{"compound": "LiCeSn", "space_group": "P63mc", "method": "r2SCAN", "magnetic moment [μ_B/atom]": 0.1}
{"compound": "orthorhombic ThCeCsTe₆", "space_group": "Amm2, orthorhombic", "method": "r2SCAN+rVV10", "magnetic moment [μ_B/atom]": 0.1}
{"compound": "cubic PdFe₄Cr", "space_group": "F-43m, cubic", "method": "r2SCAN", "magnetic moment [μ_B/atom]": 1.2}
{"compound": "rhombohedral Ir₅Ce₂B₂", "space_group": "R-3m, rhombohedral", "method": "r2SCAN", "magnetic moment [μ_B/atom]": 0.1}
{"compound": "tetragonal PtCo₃", "space_group": "I4/mmm, tetragonal", "method": "r2SCAN", "magnetic moment [μ_B/atom]": 1.6}
{"compound": "Ag2CoCl4", "space_group": "I-42m", "method": "r2SCAN+U+rVV10", "magnetic moment [μ_B/atom]": 0.4}
{"compound": "Na3MnTi2Te6", "space_group": "C2/m", "method": "r2SCAN+rVV10", "magnetic moment [μ_B/atom]": 0.5}
{"compound": "YbB2", "space_group": "P6/mmm", "method": "r2SCAN", "magnetic moment [μ_B/atom]": 0.0}
{"compound": "monoclinic V₄YbO₈", "space_group": "P2₁/c, monoclinic", "method": "r2SCAN+U", "magnetic moment [μ_B/atom]": 0.5}
{"compound": "CuClF4", "space_group": "P2/c", "method": "r2SCAN+rVV10", "magnetic moment [μ_B/atom]": 0.0}
{"compound": "Mn6Ni16P7", "space_group": "Fm-3m", "method": "r2SCAN", "magnetic moment [μ_B/atom]": 0.0}
{"compound": "monoclinic IrFeZn₂O₆", "space_group": "P2₁/c, monoclinic", "method": "r2SCAN+U", "magnetic moment [μ_B/atom]": 0.3}
{"compound": "triclinic MoCrK₂N₄", "space_group": "P1, triclinic", "method": "r2SCAN", "magnetic moment [μ_B/atom]": 0.0}
{"compound": "trigonal MnNaFr₂H₆", "space_group": "P-3m1, trigonal", "method": "r2SCAN", "magnetic moment [μ_B/atom]": 0.0}
{"compound": "monoclinic CuSc₂Ge", "space_group": "P2₁/m, monoclinic", "method": "r2SCAN", "magnetic moment [μ_B/atom]": 0.2}
{"compound": "monoclinic ZnCuBi₂Ba₂F₁₄", "space_group": "C2/c, monoclinic", "method": "r2SCAN", "magnetic moment [μ_B/atom]": 0.1}
{"compound": "hexagonal Co₃LuB₂", "space_group": "P6/mmm, hexagonal", "method": "r2SCAN", "magnetic moment [μ_B/atom]": 0.0}
{"compound": "trigonal MnSrF₆", "space_group": "P-31c, trigonal", "method": "r2SCAN+U", "magnetic moment [μ_B/atom]": 0.0}
{"compound": "cubic Zr₅Mg₂₄", "space_group": "I-43m, cubic", "method": "r2SCAN", "magnetic moment [μ_B/atom]": 0.2}
{"compound": "trigonal MnZnMgF₆", "space_group": "P-31c, trigonal", "method": "r2SCAN+U", "magnetic moment [μ_B/atom]": 0.0}
{"compound": "AlNb2Te4", "space_group": "P21/c", "method": "r2SCAN+rVV10", "magnetic moment [μ_B/atom]": 0.1}
{"compound": "monoclinic MoTl₂CsCl₈", "space_group": "P2/m, monoclinic", "method": "r2SCAN+U+rVV10", "magnetic moment [μ_B/atom]": 0.0}
{"compound": "tetragonal GdKTe₄", "space_group": "P4/nbm, tetragonal", "method": "r2SCAN+rVV10", "magnetic moment [μ_B/atom]": 0.0}
{"compound": "monoclinic PdIrLa₄Te₂", "space_group": "P2/m, monoclinic", "method": "r2SCAN+rVV10", "magnetic moment [μ_B/atom]": 0.0}